With r²SCAN+D3(BJ), we obtain for monoclinic NbPtTe₄ (space group No. 10) (at p = 4.5 GPa) a mean atomic volume of 24.8 Å³/atom.

Calculations on ZnAg2Sn (space group Fm-3m) with DFT-PBEsol yield a mean atomic volume of 18.2 Å³/atom.